When P_{S} in Al12C5S8 in No. 82 is calculated with the study of a defect (r2SCAN+rVV10, against HSE06's band edges), the defect formation energy E_f (E_F at midgap, most favorable chemical potentials) is 1.52 eV. We ran r²SCAN on the (331) surface of RaBaGaTaO6 in F-43m (remark: may be polar) and found that its surface energy per unit area is 1.4 J m⁻².